First-principles data

calcium gold silicide Ca3Au8Si3 (space group P-1, #2), Pd substitutional on Au (Pd_Au) (site 4 of 4), 1 in 16; WC (remark: doubtful: it includes the strain energy of another functional's geometry); substitution energy: -0.64 eV
nickel copper fluoride NiCuF6 (space group R-3, #148), (11-20) surface plane, 7.3 Å film; DFT-r2SCAN (remark: doubtful); mean distance to the nearest neighbour: 1.784 Å; distance between the film's outermost nuclei: 7.905 Å; shortest distance between two atoms: 1.717 Å
Pt3In2 intermetallic (space group P63/mmc, #194), Sn substitutional on In (Sn_In) (site 1 of 3), 1 in 16; DFT-r2SCAN; density of states within about 0.4 eV of the Fermi level: 0.210 states/eV per atom
Sr2Rh4InAs3 (space group C222), Au substituting for Rh (site 2 of 3), 1 in 12; DFT-HSE06; density of states within about 0.4 eV of the Fermi level: 0.430 states/eV per atom
Mo2C (space group Pbcn), (110) surface, 7.4 Å film; r2SCAN+SOC; work function: 3.76 eV [measured: Mo2C (phase not stated): work function = 4.74 eV]
germanium monotelluride (GeTe) (space group P3m1, #156); optB86b-vdW; density of states within about 0.2 eV of the Fermi level: 0.142 states/eV per atom
CoIn intermetallic (space group P6/mmm, #191), Ga substitutional on In (Ga_In) (site 2 of 2), 1 in 18; SOGGA; density of states within about 0.4 eV of the Fermi level: 1.097 states/eV per atom; spin polarisation near the Fermi level: -59.20 %; net spin moment of the cell: 15.41 μB; largest spin moment on one atom: 0.930 μB
ordered MoSe0.5Te1.5 (space group P2/m, #10), nanosheet, 1 layer; rVV10; cleavage energy: 0.46 J/m²
Ti4Cu9Ag3 intermetallic (space group Pm-3m, #221); DFT-PBEsol (remark: doubtful: the cell and its end members may not have kept one structure); energy of mixing from TiCu3 and TiAg3 in the Fm-3m structure: 10.13 meV/atom
ordered GaTe0.5S0.5, neutral Ga monovacancy (V_Ga) (next to 1 Ga, 2 S and 1 Te) in a sheet, 32-atom cell; DFT-r2SCAN; height between the outermost atoms: 5.301 Å; mean outward shift of the defect site's first shell of neighbours: -0.261 Å; largest shift of a host atom: 1.285 Å
ordered In0.2Al0.8P0.4As0.6 (space group Imm2, #44); DFT-PBEsol; calculated smallest direct gap: 1.142 eV
TbNbO4 (space group C2/c); DFT-PBEsol; shortest distance between two atoms: 1.859 Å
Be6NiZn (space group R-3m), (11-20) surface, 7.3 Å film; HSE12; work function: 5.06 eV
LaLuCr2CSi2 (space group Cmcm, #63); DFT-HSE06; formation energy: -0.22 eV per atom
Ga3Al2N4P (space group Cm, #8), Sn substitutional on Ga (Sn_Ga) (next to 4 N), 1 in 9; SOGGA; density of states within about 0.4 eV of the Fermi level: 0.115 states/eV per atom
Ti4NiGaN2 (space group P-6m2), In substituting for Ga, 1 in 4; DFT-PBEsol; substitution energy: 0.71 eV